Calculated properties

- vanadium on Mo's site in free-standing monolayer MoS2 (2H) under 2% biaxial compression: r2SCAN+rVV10 (remark: a lower bound, as the guest's own compounds aren't counted; not checked against measurements) formation energy at q = 0 under molybdenum-rich conditions with body-centered cubic vanadium as the V source 0.25 eV, formation energy at q = 0 under sulfur-rich conditions with body-centered cubic vanadium as the V source -2.48 eV